WO3 (P4/mmm, no. 123), neutral V(O) (site 2 of 2), 32-atom supercell at -1% (001) epitaxial strain; DFT-PBE (remark: doubtful); total spin magnetic moment of the cell 0.378 Bohr magnetons; max. atomic spin moment m_s 0.071 Bohr magnetons
RhPtO4 (Pmmm, no. 47); DFT-PBE; cell volume per atom 11.0 Å³/atom
NbW2Mo (C2/m, no. 12), neutral V(W), 32-atom supercell, elemental reference states; DFT (LDA) (remark: doubtful: it includes the strain energy of another functional's geometry); formation energy 4.59 eV
ordered Ta0.25Nb0.75Co2 (P-4m2, no. 115); PW91; density of states within about 0.4 eV of the Fermi energy 1.444 states/eV per atom
CdI2-type HfS2, 2D sheet, 1 layer thick; DFT (LDA); directional harmonic mean hole mass ⟨1/m_h*⟩⁻¹ 0.233 m_0
In8Te2Se5S (Pm), sheet, 1 layer; PBEsol+D3(BJ) (remark: doubtful: it includes the strain energy of another functional's geometry); formation enthalpy -0.31 eV atom⁻¹
Pb3C2Ge (P3m1, no. 156); DFT-PBE; length of lattice vector a 3.975 Å; cell parameter along the c axis 10.27 Å
In2CTe (R3m, no. 160); DFT-PBEsol; cell volume per atom 24.3 Å³/atom
Bi2ScSbSe2Te4, neutral Sb(Bi) (6-fold site) in a sheet, supercell of 20 atoms; DFT-PBE; calculated maximum gap around the Fermi energy 0.870 eV; calculated HOMO-LUMO gap 0.870 eV
PdCuSn2 (R3, no. 146); PET-MAD-S 1.6 (machine-learned potential); elastic constant C44 48.47 GPa; highest zone-center phonon frequency of the computed cell 219.6 cm^-1; Poisson's ratio (Hill) 0.377
RuCuAl4 (R-3m, no. 166), neutral V(Ru), 24-atom supercell, elemental reference states; DFT (LDA) (remark: doubtful: it includes the strain energy of another functional's geometry); formation energy 1.63 eV
ordered Sn0.5Si0.5O2 (Cmmm, no. 65), neutral Li(i), 24-atom supercell, elemental reference states; SevenNet-0 (machine-learned potential); formation energy 0.01 eV
Ga5BAs6 (Pmm2), neutral B-on-As antisite (site 1 of 4), 24-atom cell, from the pure elements; PET-MAD-S 1.6 (machine-learned potential); formation energy 2.54 eV
BaCdPF(100) slab (P4/nmm, no. 129), 6.4 Å thick film; BLYP (remark: doubtful: it includes the strain energy of another functional's geometry); surface energy γ 0.57 J/m^2
In2Ga2AlAs5 (Cm, no. 8); DFT-r2SCAN; length of lattice vector a 13.68 Å; unit cell dimension b 4.125 Å; cell parameter along the c axis 10.14 Å
InGaAl2Se6 (R3, no. 146); HSE06@PBE; calculated energy band gap 0.96 eV
zinc-blende SiC(110) slab, 9.2 Å slab, dangling bonds saturated with H; HSE06@PBE; E_vac − E_VBM 5.69 eV
Ge6Si (C2/m, no. 12), neutral V(Ge) (site 5 of 6), 42-site supercell, μ_Si at the Si-rich limit; DFT-PBE (remark: doubtful); formation energy 2.30 eV
wurtzite CdS (P63mc); PET-OMAD-S (machine-learned potential); K_0 60 GPa; vs experiment: bulk modulus = 59 GPa (hexagonal, polycrystal, 293 K)
Co2NiSi6 (Immm), (001) surface, 5.6 Å film; MACE-MPA-0 (machine-learned potential); surface energy γ 1.50 J/m^2
TiFe(110) slab (Pm-3m, no. 221), 16.5 Å thick film; WC; WF 4.49 eV
HfTiGe2Te8 (Cm, no. 8), 2D sheet, 1 layer thick; optB88-vdW; CBM depth below vacuum 4.31 eV
HfC (P63mc, no. 186), N(C) (4-fold site), on 1 of 16 sublattice sites; DFT-PBE (remark: doubtful: the moment doesn't fit the electron count, so bands are partly filled on this k-mesh); total spin magnetic moment of the cell 0.667 Bohr magnetons; max. atomic spin moment m_s 0.012 Bohr magnetons
2H-CdI2 (P-3m1); LAK; electron effective mass m* 0.46 m_0
Li2O (R-3m, no. 166), neutral V(O), 24-atom supercell at +1.6% (111) epitaxial strain; DFT-PBEsol; mean outward relaxation of the nearest neighbours around the defect 0.071 Å; max. displacement of host atoms 0.075 Å
Ta3SbO10 (Pm, no. 6), Ti(Ta) (site 3 of 3), on 1 of 6 sublattice sites; r2SCAN0; calculated maximum gap around the Fermi energy 2.350 eV; total spin magnetic moment of the cell 1 Bohr magnetons; max. atomic spin moment m_s 0.469 Bohr magnetons
MgCuAl2(001) slab (Cmcm, no. 63), 7.1 Å thick film; PET-MAD-S 1.6 (machine-learned potential); surface energy γ 1.50 J/m^2
AgAlTe2 (R-3m), (11-20) surface, 8.2 Å film; PBE+D4 (remark: doubtful: it includes the strain energy of another functional's geometry); surface energy γ 0.61 J/m^2
RuNiAgAl2 (I4mm), (110) surface, 4.2 Å film; DFT-PBEsol; mean NN distance 2.446 Å; film thickness measured between the outermost atomic centers 2.215 Å; minimum interatomic distance 2.307 Å
In5GaAl2P8 (Fmm2, no. 42); revPBE+D3(BJ); electron effective mass m* 0.13 m_0
GaHfP2F (Amm2); DFT-HSE06; calculated energy band gap 0.40 eV
Sc4YN5(100) slab (C2/m, no. 12), 4.7 Å thick film; DFT-r2SCAN; mean NN distance 2.023 Å; film thickness measured between the outermost atomic centers 3.231 Å; minimum interatomic distance 1.984 Å